First-principles data

compound; case; theory; remark; Ea for permeation (highest transition state on the easiest route through the glass vs. the free gas) [eV]; Ea for diffusion (highest transition state on the easiest route through the glass vs. the most stable site) [eV]
organosilicate glass (SiCOH) with CH3/Si = 2/3 (Si27C18O45H54 model); one N2 molecule, bottleneck of one cell, d(center–nearest atom) = 2.03 Å in the unperturbed host, guest–host d_min = 2.57 Å for N···H; r²SCAN on r²SCAN+rVV10 geometries; "not checked against measurements; the glass is a bond-switching model; what the saddle joins is unconfirmed; one of the path's saddles is unconfirmed, so the barrier may be too low; the top is approximate, as no saddle converged"; 0.21; 0.26